r2SCAN meta-GGA run on polar orthorhombic HfO₂ [Pca2₁, orthorhombic], N(O) defect, on the O site with 3 Hf neighbours at a mean 2.10 Å, net spin 1 μB at charge +4 and 0 μB at charge +3 (remark: it has rearranged away from the named sites; one charge is never the lowest (negative U); from an extrapolated curve; such barriers missed their lab check, and real ones can be far lower) finished: Marcus barrier height for hole trapping at the defect with charge +3 = 0.21 eV
HISS run on ordered Hf₀.₅Zr₀.₅O₂ [Pc, monoclinic], Mg(Hf)–Hᵢ center, net spin 1 μB at charge 0 and 0 μB at charge -1, in a metastable form at charge 0 (remark: one charge is never the lowest (negative U); the carrier changes its orbital on the way; the host also self-traps holes; such barriers missed their lab check, and real ones can be far lower) finished: Marcus barrier height for hole trapping at the defect with charge -1 = 0.03 eV
r2SCAN meta-GGA run on GaAs, Ta(Ga) defect, net spin 0 μB at charge +2 and 1 μB at charge +1 (remark: such barriers missed their lab check, and real ones can be far lower) finished: Marcus-theory energy barrier to electron capture, initial charge +2 = 1.66 eV, classical hole-capture energy barrier from the crossing of the configuration-coordinate curves, initial charge +1 = 0.01 eV, Marcus barrier height for hole trapping at the defect with charge +1 = 0.01 eV
HISS run on 4H-SiC, Ti(Si)–Hᵢ center, on the quasi-cubic site of Si, net spin 1 μB at charge 0 and 0 μB at charge -1, in a metastable form at charge 0 (remark: one charge is never the lowest (negative U); a lower electronic state was found; other motions may carry the capture; the carrier moves to other atoms on the way, and a lower barrier may exist; one vibration describes it poorly; such barriers missed their lab check, and real ones can be far lower) finished: Marcus barrier height for hole trapping at the defect with charge -1 = 0.01 eV
HISS run on Si, Au(Si)–Ge(Si) center, net spin 2 μB at charge +1 and 3 μB at charge 0 (remark: the spin is unsure; such barriers missed their lab check, and real ones can be far lower) finished: Marcus-theory energy barrier to electron capture, initial charge +1 = 2.14 eV, Marcus barrier height for hole trapping at the defect with charge 0 = 0.09 eV
HISS run on anatase TiO₂, Cr(Ti) defect, net spin 1 μB at charge +3 and 2 μB at charge +2 (remark: the same atoms are lower as another defect; the spin is unsure; such barriers missed their lab check, and real ones can be far lower) finished: Marcus-theory energy barrier to electron capture, initial charge +3 = 1.33 eV